α-FeSi2 on CdSe(0001); r2SCAN meta-GGA; interface energy: 1.59 J m⁻²
TiAl/Ga2AsP(001) metal-semiconductor junction; r2SCAN meta-GGA; interface energy: 0.445 J m⁻²